Calculated properties

| formula | symmetry | system | functional | remark | result | expt. |
|---|---|---|---|---|---|---|
| InGa2Al3As6 | P3m1 | - | DD-RSH-CAM | - | calculated smallest direct gap 1.473 eV | - |
| CaGaH5 (calcium gallium hydride) | P21 | under biaxial strain of +3% in the (001) plane | DD-r2SCANH+SOC | - | calculated band gap 4.38 eV | - |
| NaCN | Pnma | - | r2SCAN+D4 | - | mean electronic relative permittivity 1.661; long-wavelength refractive index (mean over directions) 1.289 | NaCN (B1, Fm-3m): refractive index 1.452 (at 589 nm) |
| SrZrPd2 | P4/mmm | - | DFT (r2SCAN) | without LO-TO splitting | highest zone-center phonon frequency 178 cm⁻¹ | - |